Simulation summary

[WC] ScBN2 (R3m): atomic volume = 9.8 A^3/atom
[rev-vdW-DF2] boron nitride (BN) (P-6m2), +1% uniaxial deformation along [11-20]: minimum optical phonon frequency ω_min at the Γ point (imaginary modes negative) = 49.06 cm^-1